DFT results

compound	symmetry	case	functional	remark	result
CuPH4	Cmmm	at 4 GPa	r2SCAN	-	total density of states (TDOS) at E_F 0.133 states/eV per atom
SrAl2ZrO6	P4/mmm	-	LAK	doubtful: it includes the strain energy of another functional's geometry	ΔE_f -3.26 eV/atom
TiTaAl2	P4/mmm	-	PBE	-	ρ_calc 7.153 g/cm^3; ⟨d_NN⟩ 2.829 Å; cell parameter a 4.001 Å; cell length c 4.100 Å; Al-site bond length averaged over the 12 nearest neighbours 2.853 Å
MoTaS2Se2	P3m1	-	PBE+D3(BJ)	-	cell parameter a 3.287 Å; cell length c 24.71 Å; ρ_calc 7.170 g/cm^3; ⟨d_NN⟩ 2.489 Å; d_min(S–first shell) 2.421 Å; longest center-to-vertex distance in the S coordination polyhedron 2.449 Å
Mo2SSe2Te	P3m1	-	PBE+D3(BJ)	-	average volume per atom 20.1 Å³ per atom
GeSiS4	I-4	+3.6% uniaxial strain along [110], other dimensions held	WC	-	computed band-gap energy 1.96 eV
ordered In0.75Ga0.25Se	P3m1	+1% uniaxial strain along [0001]	GW (G₀W₀@PBE)	-	computed band-gap energy 1.09 eV
SnNaIBr2	P4/mmm	-	PBE	-	average volume per atom 42.2 Å³ per atom
Ti2CaSrO6	Cmcm	-	PBEsol	-	cell parameter a 7.690 Å; b lattice parameter 7.721 Å; cell length c 7.718 Å; ρ_calc 4.630 g/cm^3; ⟨d_NN⟩ 2.058 Å; d_min(Ti–first shell) 1.942 Å
HfWN2	P-6m2	-2.4% biaxial strain in the (0001) plane	r2SCAN	-	electronic density of states near the Fermi level (within about 0.2 eV) 0.163 states/eV per atom; Fermi-surface average of v_F 3.388 10⁵ m/s; strain energy per atom 27.80 meV/atom; avg. in-plane stress (+ = tension) -18.20 GPa
Sn2TiSSe5	P3m1	+3% uniaxial strain along [11-20]	r2SCAN+D3(BJ)	doubtful: the cells may differ in a second way, such as a distortion that only some of them made, so their differences needn't come from the stated change	⟨d_NN⟩ 2.614 Å; d_min(Se–first shell) 2.559 Å
RuO4	C2/c	-0.75% biaxial strain in the (100) plane	r2SCAN+D3(BJ)	-	average volume per atom 14.4 Å³ per atom